First-principles data

Task: estimate the DFT-r2SCAN result for an In atom (bonded to 5 O; to 6 O without the defect; 2.43 Å from the defect) at an O vacancy (charge 0; the missing O was bonded to 1 In, 1 Ga and 1 Zn; nearest metals Ga at 1.6 Å, In at 2.4 Å, Zn at 2.5 Å, Zn at 2.8 Å and In at 3.0 Å) in amorphous InGaZnO4 quenched at 270 K/ps (remark: not checked against measurements; a learned potential made the glass; it may ionize in a larger cell; with the core hole its sign may differ).
Answer: initial-state In 1s binding-energy shift (relative to its element's mean in the defect-free film) -0.06 eV and initial-state In 1s binding-energy shift (relative to the same atom without the defect) 0.31 eV